crystal & symmetry & system & method & remark & result \\
\hline
ordered In₀.₃₇₅Ga₀.₂₅Al₀.₃₇₅As & #8 & Al_In× center (site 2 of 3), relative to the pure elements, supercell of 48 atoms & LDA & doubtful: it includes the strain energy of another functional's geometry & formation energy -0.61 eV \\
AlMnYS₄ & #74 & Ge_Al center, 1 out of 4 & LDA & not the ground state & net spin moment of the cell 18.97 μB; largest spin moment on one atom 4.116 μB \\
Sr₃Ga₃Ge₂TaO₁₄ & #150 & V_O× center (next to 1 Ga and 1 Ge), relative to the pure elements, supercell of 46 atoms & r²SCAN & - & formation energy 4.08 eV \\
ordered Hg₀.₁₂₅Zn₀.₈₇₅S & #8 & - & PBEsol+D3 & - & computed widest gap near the Fermi level 1.383 eV; computed gap between filled and empty levels 1.383 eV \\
CdZn5S6 & Cm & neutral S vacancy (site 4 of 6), 48-atom cell, from the pure elements & MACE-MPA-0 (machine-learned potential) & - & formation energy 3.50 eV \\
In5AlN3As3 & Cm & neutral In vacancy (site 2 of 5), 36-atom cell & r²SCAN & - & largest shift of a host atom 0.697 Å \\
CdHg2Te3 & I-4m2 & - & HSE06 & - & computed smallest direct gap 0.363 eV \\
Ca3ZnAl3Sn2 & P31m & Ge substituting for Sn, 1 in 12 & HISS & - & density of states within about 0.4 eV of the Fermi level 0.273 states/eV per atom \\
AlPd₂Pt & #140 & Ga_Pt center, 1 out of 8 & r2SCAN+rVV10 & - & substitution energy -0.64 eV \\
(100) ordered Ba₀.₅Sr₀.₅WO₄ surface & #119 & 3.9 Å thick film & r2SCAN+rVV10 & - & ionization potential 7.38 eV \\
AlFe₂W & #123 & - & PBEsol+SOC & - & density of states within about 0.4 eV of the Fermi level 0.895 states/eV per atom \\
hexagonal indium mononitride & - & Mo_In center, 1 out of 18 & PET-OMat-S (machine-learned potential) & - & substitution energy 0.61 eV \\
Bi₂Y₃S & #164 & - & SevenNet-0 (machine-learned potential) & without LO-TO splitting & highest zone-center phonon frequency 225 cm⁻¹ \\
CoTi₄ & #87 & Ir_Co center, 1 out of 5 & MS-PBEl & - & density of states within about 0.4 eV of the Fermi level 1.228 states/eV per atom \\
Ga8N3P3Sb2 & P1 & - & r²SCAN & - & lattice constant a 3.699 Å; lattice constant b 7.017 Å; lattice constant c 12.52 Å \\
AuSc₂Mg & #123 & - & HSE06 & - & density of states within about 0.4 eV of the Fermi level 0.332 states/eV per atom; shear modulus (Hill average) 57.39 GPa; Young's modulus (Hill average) 139.3 GPa; elastic constant C11 165.6 GPa; elastic constant C12 10.88 GPa; elastic constant C13 60.82 GPa \\